{"compound": "cubic calcium copper oxide (CaCu3O4)", "space_group": "Pm-3n", "method": "r2SCAN", "calculated direct gap Eg^dir [eV]": 0.42}
{"compound": "orthorhombic cesium chromium iodide (Cs2CrI4)", "space_group": "Cmce", "method": "r2SCAN+rVV10", "calculated direct gap Eg^dir [eV]": 0.55}
{"compound": "PbAu2O4", "space_group": "I41/a", "method": "HSE06", "calculated direct gap Eg^dir [eV]": 2.17}
{"compound": "monoclinic SrGeBr4", "space_group": "P2/m", "method": "HSE06", "calculated direct gap Eg^dir [eV]": 3.77}
{"compound": "cubic cesium silver sulfide (Cs3AgS)", "space_group": "Pm-3m", "method": "PBE", "calculated direct gap Eg^dir [eV]": 1.11}
{"compound": "orthorhombic barium lutetium oxide (BaLu2O4)", "space_group": "Cmcm", "method": "HSE06", "calculated direct gap Eg^dir [eV]": 4.43}
{"compound": "orthorhombic lutetium magnesium zirconium oxide (Lu2MgZrO6)", "space_group": "Cmc21", "method": "HSE06", "calculated direct gap Eg^dir [eV]": 5.73, "crystallographic density Dx [g/cm^3]": 7.72, "energy relative to competing phases [meV/atom]": 60}
{"compound": "monoclinic cadmium zinc chloride (CdZnCl4)", "space_group": "P2/m", "method": "r2SCAN+rVV10", "calculated direct gap Eg^dir [eV]": 4.07}